Calculated properties

Within r²SCAN, the (110) tetragonal AgRuScY surface (P4mm, #99) (11.7 Å film) is found to have a surface energy of 1.38 J/m2.